Simulation summary

AgVP2S6 (P1) / r2SCAN+rVV10 / shear modulus 19 GPa / Young's modulus 48 GPa
CaCd2O3 (Imm2) / r2SCAN+rVV10 / shear modulus 14 GPa / Young's modulus 40 GPa
Sc4TaN5 (I4/m) / DFT (r2SCAN) / shear modulus 185 GPa / Young's modulus 442 GPa
BaTe4O9 (C2/c) / DFT (r2SCAN) / shear modulus 19 GPa / Young's modulus 47 GPa
Mn3C (Pnma) / DFT (r2SCAN) / shear modulus 86 GPa / Young's modulus 208 GPa
AgAsTeO6 (P-31c) / DFT (r2SCAN) / shear modulus 33 GPa / Young's modulus 88 GPa
Ni2PtAl3 (P4/mmm) / DFT (r2SCAN) / shear modulus 59 GPa / Young's modulus 160 GPa
Bi3Ir3O11 (Pn-3) / DFT (r2SCAN) / shear modulus 60 GPa / Young's modulus 159 GPa